DFT results

Q: What does MACE-MPA-0 (machine-learned potential) give for ordered ZnSi<sub>0.25</sub>Ge<sub>0.75</sub>N<sub>2</sub> (P1)?
A: The shear modulus (Hill average) is 97.40 GPa, the Young's modulus (Hill average) is 246.7 GPa, the highest zone-centre vibration of the computed cell is 802.7 cm⁻¹, the energy of mixing from ZnGeN2 and ZnSiN2 in the Pna21 structure is 3.312 meV/atom, the Poisson's ratio (Hill average) is 0.266 and the longitudinal speed of sound in a polycrystal is 7.407 km/s.

Task: estimate the Stillinger-Weber (force field) result for ordered HgSe<sub>0.25</sub>Te<sub>0.25</sub>S<sub>0.5</sub> (Pmm2).
Answer: shear modulus (Hill average) 18.97 GPa, Young's modulus (Hill average) 51.11 GPa, highest zone-centre vibration of the computed cell 335.1 cm⁻¹, energy of mixing from Hg4SeTe3 and Hg4SeS3 in the Pmm2 structure 11.57 meV/atom, Poisson's ratio (Hill average) 0.347 and longitudinal speed of sound in a polycrystal 3.177 km/s

Task: estimate the PET-MAD-S 1.6 (machine-learned potential) result for ordered Cs<sub>0.5</sub>K<sub>0.5</sub>Cl (P4/mmm).
Answer: shear modulus (Hill average) 8.83 GPa, Young's modulus (Hill average) 22.86 GPa, Poisson's ratio (Hill average) 0.294, longitudinal speed of sound in a polycrystal 3.091 km/s, transverse speed of sound in a polycrystal 1.670 km/s and elastic Debye temperature 175.1 K

Q: What does PET-OMat-S+D3(BJ) (machine-learned potential) give for ordered AlSb<sub>0.25</sub>As<sub>0.75</sub> (P-43m)?
A: The shear modulus (Hill average) is 34.99 GPa, the Young's modulus (Hill average) is 89.47 GPa, the highest zone-centre vibration of the computed cell is 385.9 cm⁻¹ and the energy of mixing from AlSb and AlAs in the F-43m structure is 24.82 meV/atom.

Q: What does WC give for Pb2SeS (P4/mmm)?
A: The shear modulus (Hill average) is 30.16 GPa, the Young's modulus (Hill average) is 76.66 GPa, the energy of mixing from PbS and PbSe in the Fm-3m structure is 14.40 meV/atom, the Poisson's ratio (Hill average) is 0.271, the longitudinal speed of sound in a polycrystal is 3.490 km/s and the transverse speed of sound in a polycrystal is 1.957 km/s.

Q: What does MACE-MPA-0+D3(BJ) (machine-learned potential) give for ordered Hg<sub>0.8</sub>Zn<sub>0.2</sub>Te (I-4m2)?
A: The shear modulus (Hill average) is 13.70 GPa, the Young's modulus (Hill average) is 36.99 GPa, the elastic constant C11 is 64.69 GPa, the elastic constant C12 is 22.03 GPa, the elastic constant C13 is 36.56 GPa and the elastic constant C33 is 51.75 GPa.

Task: estimate the MACE-MPA-0+D3(BJ) (machine-learned potential) result for ordered Na<sub>0.5</sub>Li<sub>0.5</sub>Ta<sub>0.5</sub>Nb<sub>0.5</sub>O<sub>3</sub> (R3).
Answer: shear modulus (Hill average) 65.82 GPa, Young's modulus (Hill average) 164.8 GPa, elastic constant C11 201.7 GPa, elastic constant C12 56.11 GPa, elastic constant C13 68.62 GPa and elastic constant C33 206.2 GPa

Task: estimate the SevenNet-0 (machine-learned potential) result for ordered Si<sub>1.5</sub>Ge<sub>0.5</sub>N<sub>2</sub>O (P1).
Answer: shear modulus (Hill average) 78.46 GPa, Young's modulus (Hill average) 192.4 GPa, energy of mixing from Si2N2O and Ge2N2O in the Cmc21 structure 1.768 meV/atom, Poisson's ratio (Hill average) 0.226, longitudinal speed of sound in a polycrystal 8.298 km/s and transverse speed of sound in a polycrystal 4.939 km/s